First-principles data

- Si2H6 on clean NiSi(010) (Pnma setting, b the shortest axis), intact molecule, surface coverage 0.89 nm^-2: vdW-DF2 (remark: the thin slab distorts; the surface is metastable, as it has a lower form; at best metastable, as a reacted form is lower in r2SCAN+rVV10) d_min(Si_ads-Ni_surf) 2.33 Å
- SiH3I adsorbed on Ni-terminated δ-Ni2Si(100) (axes b < a < c): rev-vdW-DF2 d_min(Si–Ni), adsorbate Si to surface Ni 2.20 Å, d_min(H–Ni), adsorbate H to surface Ni 1.56 Å, d_min(I–Ni), adsorbate I to surface Ni 2.60 Å, longest Si-H bond length in the adsorbate 1.79 Å, d_Si–I of the adsorbed species 2.66 Å
- adsorbed SiClCH3 on Ni(111): rev-vdW-DF2 d_min(Si–Ni), adsorbate Si to surface Ni 2.19 Å, d_min(Cl–Ni), adsorbate Cl to surface Ni 2.42 Å, d_C–H of the adsorbed species 1.10 Å, d_C–Si of the adsorbed species 1.87 Å, d_Si–Cl of the adsorbed species 2.22 Å
- SiCl2 adsorbed on bare NiAl(110), coverage 1.08 per nm², intact: vdW-DF2 d_min(Si_ads-Ni_surf) 2.31 Å